Calculated properties

Formula  Space group  Functional  Remark  K/μ  Longitudinal elastic wave velocity (vl) [km s⁻¹]  Transverse acoustic velocity [km s⁻¹]  Average acoustic velocity [km s⁻¹]  Debye temperature (ΘD) [K]  Minimum lattice thermal conductivity κ_min [W/(m K)]
Ca₃Pt₄As₄  Pmmm  DFT-r2SCAN  metallic, and in good metals electrons carry most of the heat  3.73  3.86  1.71  1.93  212  0.55
Rb₂K₂CdAs₂  R-3m  r2SCAN+rVV10  -  2.42  2.88  1.49  1.67  145  0.28
SrAuScSe3  P21/m  DFT-r2SCAN  -  2.60  3.50  1.77  1.98  204  0.47
BiSn2Te3  Immm  r2SCAN+rVV10  metallic, and in good metals electrons carry most of the heat  3.46  3.05  1.39  1.57  147  0.32
FeAuZn₆  P4/mmm  DFT-r2SCAN  metallic, and in good metals electrons carry most of the heat  3.36  4.12  1.90  2.14  265  0.76
Sc₆Mg₅Sn  Cmmm  DFT-r2SCAN  metallic, and in good metals electrons carry most of the heat  1.79  5.64  3.19  3.55  372  0.83
HfRhIrSn  I-4m2  DFT-r2SCAN  metallic, and in good metals electrons carry most of the heat  2.55  4.68  2.38  2.66  310  0.80
La₅Mg₄Ag  P4/mmm  DFT-r2SCAN  metallic, and in good metals electrons carry most of the heat  1.88  3.63  2.03  2.25  214  0.44
LaMgMnSnO₆  Pc  r2SCAN+U  -  2.10  6.29  3.39  3.79  493  1.4
C14H11ClN2OS  P-1  r2SCAN+rVV10  -  2.26  3.53  1.86  2.08  284  0.84
YHf2Zr3N6  C2/m  DFT-r2SCAN  metallic, and in good metals electrons carry most of the heat  1.55  7.15  4.21  4.67  603  1.6
Mg₈PdGa₂  C2/m  DFT-r2SCAN  metallic, and in good metals electrons carry most of the heat  1.88  5.10  2.84  3.16  349  0.82